a-Ga2O3, O atom (bonded to 3 Ga; to 4 Ga without the defect; 3.78 Å from the defect) at an O vacancy holding two H (charge 0; as two H on metals; the missing O was bonded to 3 Ga; nearest metals Ga at 1.8 Å, Ga at 1.8 Å, Ga at 2.5 Å, Ga at 3.1 Å and Ga at 3.5 Å) by LAK on r2SCAN geometries (remark: such values missed their lab check; a learned potential made the glass; the sign means little, as η is near 1) -> ¹⁷O C_Q -2.83 MHz
clean W(110) surface, reaction [C6H5N]H* + Hf(OiPr)4 → [C6H5N]Hf(OiPr)3* + iPrOH (Hf(OiPr)4 = tetraisopropoxohafnium) at a full inhibitor layer of aniline (bound by aniline → C6H6N* + ½ H2; 2.0 per nm²), in-plane cell area 1.48 nm² by r2SCAN+rVV10 -> length of the reacting H–O bond in the transition-state structure 1.18 Å, length of the reacting Hf–N bond in the transition-state structure 2.18 Å, length of the reacting N–H bond in the transition-state structure 1.33 Å, length of the reacting Hf–O bond in the transition-state structure 2.27 Å